| Crystal | Space group | System | Functional | Longest Ba–X distance (X = first-shell neighbor) [Å] | out-of-plane strain ε⊥ for the (100) orientation [%] |
|---|---|---|---|---|---|
| orthorhombic ordered BaS0.25Se0.75 | Cmmm | (100) plane strained biaxially by -1.2% | DFT (r2SCAN) | 3.327 | 0.887 |